Formula & System & Theory & Remark & Transition-state energy for polarization switching, relative to the initial polar state [meV per formula unit] & Total energy change on polarization reversal with the dopant configuration frozen [meV per formula unit] & Ps along c (ΔP/2) [μC cm⁻²] \\
\hline
hexagonal wurtzite AlN with a cation-site Hf fraction of 8.33% and an anion-site C fraction of 8.33% & zero external stress, single Al44Hf4C4N44 SQS cell, concerted ferroelectric switching via layered hexagonal geometry & r2SCAN meta-GGA & not checked against measurements & 200.1 & 18.6 & 123.7 \\
polar orthorhombic (Pca21) Hf0.5Zr0.5O2 with Ga on 6.25% of the cation sites and compensating vacancies on 1.56% of the O sites & (001) film at -1% biaxial strain, one quasi-random Hf15Zr15Ga2O63 cell, uniform polarization reversal through the tetragonal structure & r²SCAN+rVV10 & not checked against measurements & 50.7 & 38.4 & 48.6 \\